Computed values

| Compound | Symmetry | Theory | Remark | Result |
|---|---|---|---|---|
| Na2AuInAs2 (sodium gold indium arsenide) | P21/m, #11 | r2SCAN+rVV10 | - | calculated electronic band gap 0.00 eV |
| OsSb2O6 | P-1 | r2SCAN | - | bulk modulus B0 98 GPa |
| MnFeSe2I | P-1, #2 | r2SCAN+rVV10 | - | largest local moment 4.46 μ_B; volume magnetization μ0M 0.00 T; absolute DOS spin polarization at EF 0.00 %; energy gain of the FM state over the most stable alternative spin configuration -127 meV per magnetic atom |
| AgNiPS4 | P21/m, #11 | r2SCAN+rVV10 | - | largest local moment 1.40 μ_B; volume magnetization μ0M 0.00 T; energy gain of the FM state over the most stable alternative spin configuration -20.5 meV per magnetic atom |
| Ta3N4 (tantalum nitride) | P21/m, #11 | r2SCAN | - | D_calc 13.80 g/cm3; energy above the convex hull of competing phases -8 meV per atom; atomization energy per atom 7.46 eV/atom; electronic DOS g(EF) 0.21 per eV per atom |
| Rh2Pt3Zn3 intermetallic | Pmmm, #47 | r2SCAN | - | net magnetization 0.00 Bohr magnetons per atom |
| ZnPtO2 (zinc platinum oxide) | P3m1, #156 | r2SCAN | - | formation energy per atom -0.97 eV/atom |
| Be4SiN4(001) surface | Cm, #8 | r2SCAN | may be polar | γ_surf 2.22 J/m^2 |